ordered YIn0.2Al0.8 (P4/mmm), (110) facet, 5.1 Å thick film; r²SCAN; DOS near EF (about ±0.2 eV) 0.703 states/eV per atom